Simulation summary

r²SCAN+U predicts that BiCrSbO$_6$ (#102) has a Cr-projected spin moment magnitude from a calculation with spin-orbit coupling of 2.38 μB.
r²SCAN+U+rVV10 predicts that K$_3$Na$_3$VI$_8$ (#166) has a V-projected spin moment magnitude from a calculation with spin-orbit coupling of 2.74 μB and a total spin moment (SOC included) of 3.00 μB per formula unit.
r2SCAN gives MnAg$_3$Au$_{12}$ (#123) a Mn-projected spin moment magnitude from a calculation with spin-orbit coupling of 4.37 μB.
r²SCAN+rVV10 gives Cu$_2$Sn$_2$Cl$_7$ (#12) a Cu-projected spin moment magnitude from a calculation with spin-orbit coupling of 0.32 μB.